clean Si(001)-2×1 with +3.0% in-plane biaxial strain, reaction Sb (second layer) + Si (top layer) → Sb (top layer) + Si (second layer) (direct exchange between the top two layers; the two bonded atoms swap places directly, with no adatom or vacancy to help), 2.51 nm² surface cell | RPBE//r2SCAN+rVV10 (remark: not checked against measurements; a bare dimer is flat rather than buckled in some state; its electronic state is in doubt; on this stretched face a flat dimer may be lower) | activation barrier 0.80 eV | reverse barrier 1.60 eV